r2SCAN gives monoclinic HfO8Sn3 (P2, monoclinic) (at 3 GPa) an electron band mass of 0.31 m₀.